Calculated properties

With SevenNet-l3i5 (machine-learned potential), we obtain for Heusler UNi₂In (remark: without LO-TO splitting) a top optical phonon of 147 cm⁻¹.
With MACE-MPA-0 (machine-learned potential), we obtain for Ti₂NbVO₈ (space group P2/m) a bulk modulus of 158 GPa.